Al2Ta (space group P6422); optB86b-vdW; calculated band gap 0.0 eV
ordered NbW0.5Mo0.5 (space group Fm-3m); HSE06; calculated band gap 0.0 eV
Mg6Si2NF (space group Fm-3m), biaxially strained by +1.6% in the (111) plane; r2SCAN; calculated band gap 0.0 eV
Ni2AgCuIn2 (space group P3m1); vdW-DF2; calculated band gap 0.0 eV